With ωB97X-D3(BJ), we obtain for gaseous AlEt⁺ (doublet, cation of: ethylaluminium) a distance between the central Al atom and a coordinating C atom of 2.033 Å.